Simulation summary

* GaCsSe2 (C2/c), substitutional Cl impurity at the Se site (Cl_Se), 1 out of 16: DFT-PBEsol net spin magnetization integrated over the cell 1 μ_B, maximum spin magnetic moment on a single atom 0.239 μ_B
* Zn2PtCo (P4/mmm), neutral Zn-on-Co antisite (Zn_Co), pure-element reservoirs, 32-atom supercell: r2SCAN+rVV10 formation energy E_f -0.10 eV
* GeSiC (P1): DFT-HSE06 electronic density of states near the Fermi level (within about 0.4 eV) 0.113 states/eV per atom
* SnTiBa2O6 (Pmm2), substitutional S impurity at the O site (S_O) (site 1 of 5), 1 out of 24: DFT-HSE06 calculated widest band gap in the vicinity of the Fermi level 2.894 eV, calculated ε(lowest unoccupied) − ε(highest occupied) 2.894 eV
* Ga3Rh (P42/mnm), (100) slab, slab thickness = 9.7 Å: DFT-HSE06 electronic density of states near the Fermi level (within about 0.2 eV) 0.336 states/eV per atom
* Mo5V6Ti, film, in (010) orientation,, parent-cubic {110} orientation, thickness of about 13 Å, with replacement of the outermost vanadium by tantalum: DFT-r2SCAN electronic density of states near the Fermi level (within about 0.2 eV) 1.013 states/eV per atom
* Al5RhRu4, film, in (110) orientation,, ≈9-Å-thick layer, film plane {310} in the underlying cubic frame: DFT-HSE06 calculated Eg 0.00 eV
* LaSbP2 (Cm): DFT-PBEsol B0 67 GPa
* MnCoCa3O6 (R-3c), neutral Co monovacancy (V_Co), 44 atoms per supercell: DFT (LDA) (remark: doubtful: the moment doesn't fit the electron count, so bands are partly filled on this k-mesh) net spin magnetization integrated over the cell 22.56 μ_B, maximum spin magnetic moment on a single atom 2.701 μ_B
* MnSO4 (Cmcm): MS2 magnetization M 0.83 μB/atom
* V4W3 (I4/mmm): PET-OMAD-S (machine-learned potential) elastic stiffness c44 36.14 GPa, isotropic Poisson ratio (VRH) 0.387, longitudinal acoustic velocity (polycrystalline average) 4.783 km/s, polycrystalline transverse sound velocity 2.053 km/s, θD from the mean sound velocity 285.8 K
* Ga2In4PAs5 (Pmm2), substitutional Ge impurity at the As site (Ge_As) (site 3 of 5), 1 out of 10: DFT-r2SCAN energy of substitution 1.37 eV
* A15 tungsten, (110) slab, slab thickness = 8.0 Å: HSE03 calculated Eg 0.00 eV [experimental value: bulk W (β, Pm-3n): band gap 0 eV (a metal, no gap)]
* MoV5 (P-3m1), substitutional Nb impurity at the vanadium site (Nb_V) (site 1 of 3), 1 out of 30: MACE-MPA-0 (machine-learned potential) energy of substitution 0.41 eV
* InZnCa (P-62m), (10-10) slab, slab thickness = 12.6 Å: DFT-r2SCAN work function 3.06 eV
* Al2Zn4Ca (I4/mmm), (101) slab, slab thickness = 4.1 Å: DFT-HSE06 work function 4.43 eV